| Formula | Space group | Case | Theory | Remark | Surface energy σ [J/m²] |
|---|---|---|---|---|---|
| Au3LaAs2(010) surface | P-1 | 14.1 Å film | HSE06 hybrid DFT | doubtful: it includes the strain energy of another functional's geometry | 0.39 |
| YPt2GaGe | P4/nmm | (100) surface, 4.1 Å film | r2SCAN+SOC | doubtful: it includes the strain energy of another functional's geometry | 1.18 |
| Fr2ThI6 | P-3m1 | (10-10) surface, 21.8 Å film | DFT (PBEsol) | - | 0.07 |
| MoWNb2C4(11-20) surface | P3m1 | 7.4 Å film | HISS | doubtful: it includes the strain energy of another functional's geometry | 3.24 |
| Ga5P3Sb2(010) surface | Imm2 | 10.1 Å film | HSE06 hybrid DFT | - | 0.54 |
| BeNaP(11-20) surface | P6_3/mmc | 7.3 Å film | HSE06 hybrid DFT | - | 0.99 |
| BaAu3Ge | I4mm | (100) surface, 4.7 Å film | HSE06 hybrid DFT | doubtful: it includes the strain energy of another functional's geometry | 0.63 |
| Au2InSb(11-20) surface | P-6m2 | 4.3 Å film | MACE-MPA-0 (machine-learned potential) | - | 0.45 |
| PbCuAsO4(001) surface | P-1 | 15.0 Å film | DFT (PBEsol) | - | 0.68 |
| CaMgGa3 | I-4m2 | (100) surface, 8.5 Å film | r2SCAN meta-GGA | - | 0.94 |
| Po(311) surface | Pm-3m | 8.0 Å film | r2SCAN meta-GGA | - | 0.22 |
| CdPb3SeTe3(010) surface | Amm2 | 13.2 Å film | r2SCAN meta-GGA | doubtful: the cell's symmetry or starting geometry may have kept it from a lower structure | 0.43 |
| Ga5MoSc2(100) surface | I4mm | 12.3 Å film | HSE06 hybrid DFT | doubtful: it includes the strain energy of another functional's geometry | 1.35 |
| SnAlMg4(101) surface | P4/mmm | 3.9 Å film | MS-B86bl | doubtful: it includes the strain energy of another functional's geometry | 0.56 |
| Mn2V6Ti(100) surface | C2/m | 17.6 Å film | HSE06 hybrid DFT | doubtful: it includes the strain energy of another functional's geometry | 3.40 |
| Ti3WIr2 | P4/mmm | (101) surface, 8.8 Å film | rev-vdW-DF2 | doubtful: it includes the strain energy of another functional's geometry | 3.13 |
| Ir6TiMg5(001) surface | Immm | 13.0 Å film | PET-OMAD-S (machine-learned potential) | - | 1.79 |
| SnAu2SrS4(010) surface | I222 | 15.2 Å film | PET-OMat-S (machine-learned potential) | - | 0.29 |
| Fe5As(010) surface | Cmmm | 5.9 Å film | BEEF-vdW | doubtful: it includes the strain energy of another functional's geometry | 2.74 |
| La3PAs2(010) surface | Immm | 12.1 Å film | WC | doubtful: it includes the strain energy of another functional's geometry | 0.71 |
| Ti4Fe5Ga | P4/mmm | (101) surface, 8.6 Å film | r2SCAN meta-GGA | doubtful | 2.34 |
| PtCoFe2(100) surface | I-4m2 | 3.6 Å film | r2SCAN meta-GGA | - | 2.20 |
| Sc5Sb4S | I4/mmm | (100) surface, 4.0 Å film | HSEsol | doubtful: it includes the strain energy of another functional's geometry | 0.98 |
| HfYSb(001) surface | P4/nmm | 8.1 Å film | TM | - | 1.09 |
| BaZn2Bi2 | I4/mmm | (100) surface, 7.5 Å film | DFT (PBEsol) | - | 0.47 |
| NiMoP(001) surface | Pnma | 10.4 Å film | vdW-DF2 | doubtful: it includes the strain energy of another functional's geometry | 1.25 |
| RhMnCaP2(100) surface | I-4m2 | 7.9 Å film | HSE06 hybrid DFT | doubtful: it includes the strain energy of another functional's geometry | 0.39 |
| Cs2HgClBr3 | Immm | (100) surface, 10.9 Å film | HSE06 hybrid DFT | - | 0.11 |
| GaCuPt4(110) surface | C2/m | 10.8 Å film | HSE06 hybrid DFT | doubtful: it includes the strain energy of another functional's geometry | 1.73 |
| RuWNbTa(110) surface | F-43m | 4.5 Å film | DFT (PBEsol) | - | 2.87 |
| Cu2SrSi2(100) surface | I4/mmm | 6.2 Å film | PET-OMat-S (machine-learned potential) | - | 1.00 |
| Y6AsSb5 | C2/m | (010) surface, 12.8 Å film | MACE-MPA-0 (machine-learned potential) | - | 0.99 |